DFT results

non-crystalline In-Zn oxide of metal composition In:Zn = 2:1, O atom (neighbours Zn at 1.97 Å (which has 4 O), In at 2.11 Å (4 O), In at 2.17 Å (6 O); 2.33 Å from the defect) at an O vacancy (charge +2; the missing O was bonded to 3 In and 1 Zn; nearest metals In at 2.1 Å, In at 2.2 Å, Zn at 2.3 Å, In at 2.7 Å and Zn at 3.2 Å), broadened by 1 eV, energy scale aligned to the experimental peak of ZnO by LAK with a full core hole on r²SCAN geometries (remark: such values missed their lab check; a learned potential made the glass; includes a lasting rearrangement of the glass) -> 5th peak energy in O K-XANES (of 5 peaks) 544.4 eV
non-crystalline In-Ga oxide of metal composition In:Ga = 1:5, O atom (neighbours Ga at 1.85 Å (which has 5 O), Ga at 1.88 Å (5 O), Ga at 1.94 Å (4 O); 2.62 Å from the defect) at an O vacancy (charge 0; the missing O was bonded to 3 Ga; nearest metals Ga at 1.5 Å, Ga at 1.6 Å, Ga at 2.1 Å, Ga at 3.3 Å and Ga at 3.4 Å), broadened by 1 eV, energy scale aligned to the experimental peak of ZnO by r²SCAN with a full core hole (remark: such values missed their lab check; a learned potential made the glass) -> 5th peak energy in O K-XANES (of 5 peaks) 545.0 eV
non-crystalline Ga-Zn oxide of metal composition Ga:Zn = 1:1, O atom (neighbours Ga at 1.79 Å (which has 4 O), Ga at 1.80 Å (4 O)), no defects, quench no. 8, restructured to lower energy, spectral broadening 1 eV, energy calibration based on the experimental peak position of ZnO by r²SCAN with a full core hole (remark: such values missed their lab check; a learned potential made the glass) -> 5th peak energy in O K-XANES (of 5 peaks) 547.4 eV
amorphous 10:1:1 indium-gallium-zinc oxide, O atom (neighbours In at 2.05 Å (which has 6 O), In at 2.10 Å (5 O), In at 2.10 Å (5 O); 2.07 Å from the defect) at an O vacancy (charge +2; the missing O was bonded to 3 In; nearest metals In at 1.8 Å, In at 2.4 Å, In at 2.5 Å, In at 3.2 Å and In at 3.3 Å), broadened by 1 eV, energy scale aligned to the experimental peak of ZnO by LAK with a full core hole on r²SCAN geometries (remark: such values missed their lab check; a learned potential made the glass) -> 5th peak energy in O K-XANES (of 6 peaks) 542.6 eV, 6th peak energy in O K-XANES (of 6 peaks) 545.9 eV